An O atom (bonded to 1 In, 2 Ga and 1 Zn; 2.79 Å from the defect) at an O vacancy with one H 4.2 Å away (charge -1; as H on metal; the missing O was bonded to 2 In and 2 Ga; the metals nearest to the vacant site are In at 1.6 Å, Zn at 1.8 Å, Ga at 1.9 Å, Ga at 3.1 Å and Ga at 3.6 Å) in amorphous mixed oxide of indium, gallium and zinc in the atomic proportions 2:3:1 was studied in r2SCAN (remark: not checked against measurements; a learned potential made the glass; it may ionize in a larger cell; metals trap two of the electrons, and in HSE06 such forms are almost never as stable as charge +1; without the cell's charged background, about 0.2 eV higher per unit of positive charge; with the core hole its sign may differ), where its O 1s binding energy shift in the initial-state approximation, relative to the O mean in the pristine film equals -0.65 eV and its ΔE_B(O 1s, initial state) with respect to the same site in the defect-free cell equals -0.03 eV.
B_C–B_Si in 4H-silicon carbide (4H polytype, charge -1, Cs symmetry, local vibrational mode: the only one, mainly a stretch of C-B, in a phonon gap) was studied in PBEsol at r²SCAN's lattice (remark: its lab check passed, but had no case like this), where its vibrational frequency in the harmonic approximation equals 709 cm⁻¹.
N_O–Ta_Hf in monoclinic hafnium dioxide (P2_1/c) (charge 0, on the O site with 4 Hf at 2.14 to 2.25 Å, atom: Ta with 1 N at 1.97 Å and 6 O at 1.98 to 2.23 Å, part of the defect) was studied in HSE06 ΔSCF on r²SCAN geometries (remark: such values missed their lab check, which had only other elements; the frozen core may make Ta's shifts 10 to 20% too large), where its Ta 4f XPS chemical shift vs. Ta on the Hf site (q = +1) equals -0.94 eV.
the Rh(CH2CHCH2)3* + O* → Rh(CH2CHCH2)2* + CH2CH(CH2)O* step on the (100) surface of Rh was studied in r²SCAN+rVV10//rev-vdW-DF2 (remark: this method puts whole depositions too far uphill; a bond is so stretched that an adsorbate may be little more than its pieces), where its reaction energy with each species adsorbed separately equals -0.15 eV.
Pt(MeCp)Me3 adsorbed on hydroxylated β-Ga2O3(010), with 5.8 terminal OH and 5.8 bridging OH per nm² (molecular adsorbate, areal density 0.73 nm⁻²) was studied in ωB97M-V//r²SCAN+rVV10 (remark: not checked against measurements), where its adsorbate binding energy E_b (more negative = stronger binding) equals -0.99 eV.
Within ωB97M-V/C-PCM//B3LYP-D4, aqueous-phase breaking of the Si–O bond in SiF-O by HF at a corner of the triangular prism Si6O9, on the edge linking its two triangles, the remaining corners H-terminated, as a cluster model of SiO2 (3 additional explicit H₂O, etchant at 1 mol L⁻¹, alternative pathway (associative) rather than the lowest found) (remark: this method missed its lab check) is found to have an activation free energy at 25 °C (largest rise from the reactants or any earlier minimum) of 57.9 kJ/mol.
A Cl atom (bonded to Si; accepting an H bond from O; one of 2 alike) of intact adsorbed SiCl2 on α-cristobalite SiO2(101) slab terminated by 2.4 Me3SiO and 2.4 OH groups per nm² of surface (0.61 nm⁻² coverage) was studied in HSE06 ΔSCF on r²SCAN+rVV10 geometries (remark: its lab check passed, but had no case like this; one of several forms of this termination; at best metastable, as a reacted form is lower), where its Cl 2p3/2 core ionization energy (relative to the vacuum level of the surface with no adsorbate, calibrated using one experimental peak) equals 203.81 eV.
A Zn atom (bonded to 4 O; 3.04 Å from the defect) at interstitial H (charge -1; as H on metal; nearest metals Zn at 1.7 Å, Zn at 2.0 Å, Zn at 2.4 Å, Zn at 2.5 Å and Zn at 2.9 Å) in amorphous gallium-zinc oxide (1:5 Ga:Zn) was studied in LAK on r²SCAN geometries (remark: such values missed their lab check; a learned potential made the glass; usually not the lowest form at this charge; the sign means little, as η is near 1), where its ⁶⁷Zn quadrupolar coupling constant C_Q equals -21.3 MHz.
Within r²SCAN+rVV10, Zr/1T-PtS2 monolayer with one upper-face S monovacancy (one Zr atom, no substrate) (adsorption from the upper side, relaxed) is found to have a Q_B(Zr) of 1.76 e, a m_Hirshfeld(Zr) of 0.00 μB, a total magnetization of 0.0 μB and a minimum Zr–Pt separation of 2.50 Å.
Within r²SCAN-D4/SMD//B3LYP-D4, the aqueous oxidation of the Si-B bond of SiH2(OH)-BH3⁻ (a cluster model of boron-doped silicon) by H2O2 with HCl (extra explicit H2O: 3, etchant: 1 M and preassociated, oxidation: single-step) (remark: this method missed its lab check; the change with temperature is unreliable; another of the molecules may react from a side branch more easily; a lower path may exist) is found to have a log10 of the Eyring rate constant per bond (s⁻¹) at 80 °C and 1 M preassociated etchant of 2.4.
gaseous TeMe(NHtBu) (name: (tert-butylamido)(methyl)tellurium) was studied in CCSD(T)//ωB97X-D3(BJ) (remark: not checked against measurements; the ion is at best metastable), where its IE_ad equals 7.21 eV.
gaseous Nb(NtBu)F3 (name: (tert-butylimido)trifluoroniobium) was studied in binary-encounter-Bethe (BEB) theory on G0W0 levels//ωB97X-D3(BJ) (remark: not checked against measurements), where its electron-impact ionisation rate coefficient for Maxwellian electrons at kT = 2 eV equals 2.5e-16 m³/s, its electron-impact ionisation rate coefficient for Maxwellian electrons at kT = 3 eV equals 2.5e-15 m³/s, its electron-impact ionisation rate coefficient for Maxwellian electrons at kT = 5 eV equals 2e-14 m³/s and its electron-impact ionisation rate coefficient for Maxwellian electrons at kT = 10 eV equals 1.2e-13 m³/s.
K diffusion by exchange with a vacancy in titanium monocarbide (Fm-3m) (on the Ti sublattice, in a pair with one Ti vacancy) was studied in PBEsol on r²SCAN geometries (remark: not checked against measurements), where its binding energy of the solute–vacancy pair (positive values mean binding) equals 4.33 eV.
Within PBEsol on rescaled r²SCAN geometries, N trapped at a vacancy of Ta in Ta2AlC (P63/mmc) (N next to 3 Al and 1 Ta) (remark: not checked against measurements; a site further from the vacancy may bind it more) is found to have a binding energy of interstitial nitrogen to the vacancy excluding ZPE (positive for attraction) of -0.75 eV and a N–vacancy binding energy (relative to interstitial N, positive for attraction, with r2SCAN ZPE correction) of -0.75 eV.
the conversion of S(O)2(OH)(OOH) and SiH(SiH3)2(OSiH3) to H2SO4 and Si(OH)(SiH3)2(OSiH3) in an aqueous medium (1 M in pure H2O, no dissociation, no explicit solvent waters) was studied in PBE0-D3(BJ)/SMD//B3LYP-D4 (remark: checked against only a few measurements), where its Gibbs free energy of reaction at 25 °C equals -445.5 kJ/mol.
Within LDA, polar orthorhombic (Pca21) ZrO2 with N on 1.56% of the anion sites and H on 1.56% of the anion sites (Zr32O62NH cell at zero stress, coherent polarization reversal along the Pbcm pathway, O ions moving across the cation planes) (remark: the same calculation in r2SCAN+rVV10 missed its lab check; real films switch at far lower fields) is found to have a theoretical intrinsic coercivity from the steepest slope of the polarization-reversal path, forward of 16.0 MV/cm and an intrinsic coercive field from the maximum slope of the switching path, backward of 15.5 MV/cm.
the reaction H2O2* → OOH* + H* on Mo(110) precovered with 4.5 N(CH3)2 per nm² (1.12 nm² cell) was studied in optB88-vdW//rev-vdW-DF2 (remark: not checked against measurements), where its reaction energy with each species adsorbed separately equals -0.23 eV.
Within r²SCAN on HSE06 geometries, Zn on Ga's site next to Zn on Ga's site in zinc-blende GaP (F-43m) (charge -1, spin 1/2, about C2v symmetry, nucleus: Ga with 4 P at 2.34 to 2.37 Å, 4.5 Å from the atom with the most spin, mean of 4 alike) (remark: probably depends on the cell's size; the isotropic part lacks core polarization; in a test radical the isotropic part was over 25% off the all-electron value) is found to have a gallium-69 contact hyperfine constant of -16.3 MHz and a dipolar hyperfine coupling T(⁶⁹Ga) (A∥ = A_iso + 2T) of -0.62 MHz.
The recoil ejection of O from the surface of rearranged form of fluorinated wurtzite ZnO(10-10), with F (7.681 eV recoil of an O lying 1.73 Å below the topmost atom (3 O-Zn bonds to the surface) at 25° to the outward normal, random open azimuth, 1.34 nm² supercell, 0 K, one trajectory) was studied in r²SCAN molecular dynamics, where its ΔE_pot at 6.72 fs equals 1.35 eV, its ΔE_pot at 13.41 fs equals 3.56 eV, its ΔE_pot at 22.23 fs equals 5.38 eV, its ΔE_pot at 35.85 fs equals 6.10 eV, its ΔE_pot at 55.68 fs equals 6.48 eV and its ΔE_pot at 81.44 fs equals 6.59 eV.
Within HSE06 on r²SCAN+rVV10 geometries, antipolar Pbca-ZrO2 with 12.5% of the host cations replaced by gadolinium and 3.12% of the oxygen sites left vacant to compensate (Zr28Gd4O62 SQS supercell, one configuration, matched to the polar phase's (001) plane at +2% biaxial strain, own lowest-energy orientation) (remark: not checked against measurements; 4f levels left out) is found to have a calculated band gap (counting any defect levels) of 5.21 eV.
initially bare hexagonal La2O3(0001) after adsorption of 0.8 HCl per nm² (periodic surface cell, 1.20 nm² in area) was studied in r²SCAN+rVV10 (remark: from a provisional projection), where its arithmetic mean of the Cl-La ICOHP over added Cl atoms bonded to 2 La equals -2.29 eV and its ICOBI bond index of the Cl–La bonds, averaged over added Cl with La coordination number 2 equals 0.37.
Within HSE06 on r²SCAN geometries, an In atom (bonded to 6 O; to 5 O without the defect; 3.96 Å from the defect) at an O vacancy holding one H (charge +1; as H on metal; the missing O was bonded to 2 In and 2 Zn; nearest metals Zn at 2.2 Å, Zn at 2.3 Å, In at 2.3 Å, In at 2.6 Å and In at 3.0 Å) in amorphous In-Zn oxide (In:Zn = 2:1) (remark: such values missed their lab check, which had only other elements; a learned potential made the glass) is found to have a C_Q(¹¹⁵In) of 223 MHz.
a Si vacancy with added H near the interface of nitrided SiO2 on 4H-SiC(11-20) (2.2 Å into the 4H-SiC from interface 1) was studied in r2SCAN (remark: one site in one model; the defect moves or rebonds away from this site; includes a wider rearrangement of the stack; not checked against measurements), where its ΔE_b (positive if bound) with respect to H_i 6.8 Å deep in the 4H-SiC, E_F at midgap(4H-SiC) equals 3.96 eV.
Within r2SCAN, an In atom (bonded to 6 O at 2.07 to 2.46 Å) (the lower in coupling of 2 such) in amorphous mixed oxide of indium, gallium and zinc in the atomic proportions 10:1:1 (quenched structure 7, no defects) (remark: such values missed their lab check, which had only other elements; a learned potential made the glass) is found to have a C_Q(¹¹⁵In) of -291 MHz and a η (EFG) of 0.45.
A Cl atom (bonded to Si of the surface) of reacted ClF3 (split into Cl (on Si) and 3 × F (on Si)) on Si(110), with one H on each top Si atom (coverage 0.80 per nm²) was studied in PBEsol ΔSCF on r²SCAN+rVV10 geometries (remark: not checked against measurements; other products may be lower), where its Cl 2p3/2 CLS relative to Cl coordinated to 3 F in an isolated ClF3 molecule equals -8.90 eV.
An O atom (bonded to 3 Ga at 1.89 to 2.09 Å and 1 In at 2.41 Å; 2.3 Å from the defect's centre; 6.5 Å into the amorphous InGa3Zn2O8 from the interface) at an O vacancy (charge 0; 6.5 Å into the amorphous InGa3Zn2O8 from the interface) in a stack of Al2O3 on InGa3Zn2O8 (both amorphous) was studied in r²SCAN ΔSCF on HSE06 geometries (remark: atoms' shifts narrowly missed their lab check; one small model of the interface), where its oxygen 1s binding energy minus its average over the interior of the amorphous InGa3Zn2O8 lacking the defect equals 0.30 eV.
rock-salt MgO with 1 Nb and 3 Li on Mg sites in a 16-formula-unit supercell (lowest arrangement found, stress-free, space group Fmm2, pseudocubic axes a ≤ b ≤ c, single domain at 0 K and fixed strain) was studied in r²SCAN+rVV10 with PBEsol's Born charges and ε∞ (remark: not checked against measurements; r2SCAN+rVV10 misses the rise in permittivity seen in real (Be,Mg)O films), where its differential permittivity along c averaged over fields from −1 to +1 MV/cm equals 13.1, its induced dipole moment per unit volume along c in a 1 MV/cm field equals 1.07 μC/cm² and its dielectric energy density at an applied field of 1 MV/cm in the c direction equals 0.54 J/cm³.
Within optB88-vdW//rev-vdW-DF2, CH3N(CH3)CH2CHNCH3 adsorbed on Al-terminated NiAl(100) (remark: the same calculation in rev-vdW-DF2 missed its lab check) is found to have an adsorption energy ΔE_ads (exothermic negative) of -3.56 eV and a ΔE_f (vs. CH4(g), NH3(g), H2(g)) of 2.38 eV.
Within r2SCAN, Be diffusion by exchange with a vacancy in vanadium mononitride (P-6m2) (substituting for V, as a complex with a vacant V site) (remark: not checked against measurements; a structure wasn't relaxed in its final electronic state) is found to have a binding energy of the solute–vacancy pair (positive values mean binding) of 1.34 eV.
Within PBEsol ΔSCF on r²SCAN+rVV10 geometries, a C atom (in C9H17N2Zr; bonded to 3 H and N; one of 4 alike) of the adsorbed product of the step Ge-H* + ZrCp(NMe2)3 → Ge-Zr(C5H5)(NMe2)2* + HNMe2 on hydrogen-passivated Ge(100)-2×1 surface with a single H on every dimer atom (0.78 nm⁻² coverage) (remark: not checked against measurements; the product may have lower forms) is found to have a C 1s XPS peak shift on the binding-energy scale, referenced to the C site bonded to 3 H and N in the gas-phase ZrCp(NMe2)3 precursor of -0.36 eV.
Within RPBE//r²SCAN+rVV10, the reaction Si2H6(g) → SiH3* + SiH3* (dissociative adsorption; SiH3 goes to the In atom and SiH3 to the As atom) at two bonded surface atoms (bare In and bare As) on bare InAs(110) surface (slab model with a 1.57 nm² lateral cell) (remark: not checked against measurements) is found to have an adsorption energy prior to reaction, negative for binding of 0.23 eV and an energy of reaction, from isolated reactants to product of -0.07 eV.
Interstitial Fe in GaAlSb2 (P-4m2) (an ordered alloy) was studied in r²SCAN+rVV10, where its net atomic charge of Fe from Bader analysis, defect charge state +1 equals 0.38 e and its net atomic charge of Fe from Bader analysis, defect charge state 0 equals 0.13 e.